Simulation summary

In3AlGa2Se6, sheet, +4.8% biaxial strain in its plane
functional: rVV10
electron effective mass: 0.17 electron masses

Sr2HfPbO6 (Fm-3m)
functional: r2SCAN+rVV10
electron effective mass: 0.34 electron masses

ordered Hf<sub>0.5</sub>Zr<sub>0.5</sub>SnS<sub>4</sub> (P3m1), (0001) plane strained biaxially by +0.8%
functional: PBE+D3(BJ)
electron effective mass: 0.65 electron masses

YPb<sub>2</sub>TaO<sub>6</sub> (P4/mmm)
functional: PBE
remark: doubtful
electron effective mass: 0.35 electron masses

Ag<sub>2</sub>H<sub>2</sub>OTe (Pm)
functional: mBJ
electron effective mass: 0.28 electron masses

ordered Mg<sub>0.5</sub>Cd<sub>0.25</sub>Zn<sub>0.25</sub>S (P4mm)
functional: PBE
electron effective mass: 0.31 electron masses

defect chalcopyrite ZnGa<sub>2</sub>Se<sub>4</sub> (I-4), (001) plane strained biaxially by -2%
functional: r²SCAN
electron effective mass: 0.17 electron masses

MgZn2O3 (C2/m), +1.6% uniaxial strain along [100]
functional: LDA
electron effective mass: 0.24 electron masses

CdMnSe2 (Pm), +3% biaxial strain in the (100) plane
functional: AM05
electron effective mass: 0.13 electron masses

Pb<sub>2</sub>SnTiO<sub>6</sub> (P4/mmm)
functional: vdW-DF2
remark: doubtful
electron effective mass: 0.75 electron masses

8H-SiC, ε_[0001] = -1.5%, uniaxial
functional: r2SCAN+D3(BJ)
electron effective mass: 0.38 electron masses
lab value: unstrained SiC (phase not stated): electron mass = 0.6 m_e (mean value)

ordered W<sub>0.75</sub>Mo<sub>0.25</sub>SSe (Pm), +1.5% uniaxial deformation along [010], cell otherwise fixed
functional: LDA
remark: doubtful
electron effective mass: 0.67 electron masses